Computed values

[DFT-LDA] Al₆P₂As₃Sb in P3m1, no. 156: atomic volume = 18 Å³/atom
[GGA-PBE] PbSnSTe in Pmmn: ΔEf = -0.4 eV/atom